{"formula": "AlH2(CH3) on the mixed aluminum/iridium-terminated IrAl (110) surface", "xc": "optB88-vdW//rev-vdW-DF2", "remark": "the same calculation in rev-vdW-DF2 missed its lab check; a bond is so stretched that an adsorbate may be little more than its pieces", "adsorbate binding energy (negative = attractive) [eV]": -3.61, "formation energy (reference species: Al(s), CH4(g), H2(g)) [eV]": -2.20}
{"formula": "SF6 adsorbed on the amorphous Al2O3 surface carrying 7.2 OH per square nanometre", "case": "coverage 0.90 per nm², intact", "xc": "HSE06-D3//r²SCAN+rVV10", "remark": "not checked against measurements; one small patch, and a learned potential made the glass; the surface is metastable, as it has a lower form; a bond of the surface opens", "electronic adsorption energy ΔE_ads, exothermic negative [eV]": -0.39}